| Compound | System | Method | VBM depth below vacuum [eV] |
|---|---|---|---|
| ZnH2O2 | nanosheet | PBEsol+U | 3.9 |
| ordered W0.5Mo0.5Te2 | nanosheet | HSE06@PBE | 4.9 |